Simulation summary

excess hole in strained rutile-structured SnO2 (ε = +1.3%, −2.2%) | HSE with exact exchange tuned to Koopmans' condition for each design | self-localisation energy 0.277 eV | migration energy Em 0.366 eV | optical trap depth 1.71 eV | energy left behind after the hole's departure 0.000 eV
h⁺ in MgO at +0.5% and 0% strain | PBEsol with a tuned U | self-localisation energy 0.295 eV | migration energy Em 0.389 eV | optical trap depth 1.89 eV